First-principles data

CsYMo2O8 (Pccm) / r²SCAN+rVV10 / E_form -2.68 eV/atom
Li2CaTi3Sb2Te3 (R3m) / r2SCAN / E_form -0.94 eV/atom
GdInO2 (P4/nmm) / r2SCAN / E_form -2.41 eV/atom
Te2S3 (P3221) / r²SCAN+rVV10 / E_form 0.04 eV/atom
tantalum dinitride (Immm) / r2SCAN / E_form -0.92 eV/atom
MgCr2ZrTe5 (P21/m) / r²SCAN+rVV10 / E_form -0.72 eV/atom
MgCd2ZnTe4 (I-4) / HSEsol / E_form -0.66 eV/atom
ZrSi2S6 (C2/c) / r²SCAN+rVV10 / E_form -1.00 eV/atom
CrHf3N5 (Cm) / r2SCAN / E_form -1.62 eV/atom
In3P2 (Cm) / r²SCAN+rVV10 / E_form -0.25 eV/atom
Zn11Sn3Ge4Sb2Te10 (I-4m2) / r²SCAN+rVV10 / E_form -0.35 eV/atom
Ru2FeAl (Fm-3m) / r2SCAN / E_form -0.39 eV/atom